Calculated properties

| Compound | Space group | System | Functional | Isotropic Migdal–Eliashberg critical temperature [K] |
|---|---|---|---|---|
| Y₃As₂Se | Immm | - | isotropic Eliashberg theory in r2SCAN | 0.0 |
| scandium niobium gallium carbide ScNbGaC | P6̄m2 | - | isotropic Eliashberg theory in PBEsol | 0.0 |
| BaSr2Ag4 | Immm | - | isotropic Eliashberg theory in r2SCAN | 0.0 |
| aluminum sulfide Al₃S₄ | Fd3̄m | - | isotropic Eliashberg theory in r2SCAN | 0.4 |
| lithium scandium oxide LiSc₂O₃ | Immm | - | isotropic Eliashberg theory in r2SCAN | 1.0 |
| intermetallic Li₅Sn | P6/mmm | - | isotropic Eliashberg theory in r2SCAN | 1.5 |
| titanium vanadium carbide Ti₂VC₃ | Immm | - | isotropic Eliashberg theory in PBEsol | 2.5 |
| titanium gallium antimonide Ti₁₀Ga₃Sb₃ | Fmm2 | - | isotropic Eliashberg theory in PBEsol | 0.1 |
| lanthanum aluminum silicide La₃Al₄Si₆ | P3̄m1 | - | isotropic Eliashberg theory in r2SCAN | 0.3 |
| intermetallic YRhGa | Pnma | - | isotropic Eliashberg theory in r2SCAN | 1.6 |
| scandium titanium nitride ScTi₄N₅ | I4/m | spin-orbit: if heavy | isotropic Eliashberg theory in r2SCAN | 9.7 |
| HfZr7 | P-6m2 | - | isotropic Eliashberg theory in r2SCAN | 0.9 |
| barium silver germanide BaAg₄Ge₂ | Cmmm | - | isotropic Eliashberg theory in r2SCAN | 1.3 |
| scandium zirconium nitride Sc₅Zr₃N₈ | R3̄m | - | isotropic Eliashberg theory in r2SCAN | 0.4 |
| intermetallic BaSn₃ | P6₃/mmc | - | isotropic Eliashberg theory in r2SCAN | 2.6 |
| Zr3Ni4As4 | Immm | spin-orbit: if heavy | isotropic Eliashberg theory in r2SCAN | 0.0 |